r²SCAN+rVV10 predicts that the (Mn_Ti–V_O) defect associate at the 180° domain wall lying in the (100) plane of tetragonal PbTiO$_{3}$ (with a and b clamped to SrTiO3, charge 0, defect at (0.5, 0.5, 0.5) and (0.5, 0, 0.5) of the non-polar parent's cell, one defect per 65 Å² of wall) has a shortest Mn bond length at the most stable site at the domain wall of 2.01 Å, a Mn Bader charge at the energetically favored wall site of 1.49 e, a magnetic moment of Mn (at its best place at the wall) of 4.37 μB, a shortest bond length of Mn in the energetically favored domain of 2.02 Å, a QTAIM (Bader) net charge of Mn in its favored domain of 1.48 e and a magnetic moment of Mn (in its preferred domain) of 4.36 μB.